| compound | method | remark | work of separation [J/m²] |
|---|---|---|---|
| Pm-3m AuZn(110) on I-42d CuAlSe2(110) | r²SCAN+rVV10 | this method failed a lab check: work of separation | 1.01 |